Computed values

## isolated Cu adatom on Cu(111) with in-surface Co at a concentration of 1/4 ML
DFT (PBEsol) results
remark: the added element's arrangement is assumed
d_TS(ad–Cu), shortest, lowest-barrier hop: 2.29 Å
transition-state height above the clean surface's topmost atom, for the lowest-barrier hop: 1.77 Å
QTAIM (Bader) charge at the saddle point of the lowest-barrier hop: 0.05 e
absolute value of the Hirshfeld-projected spin moment on the adatom, easiest-hop TS: 0.00 μ_B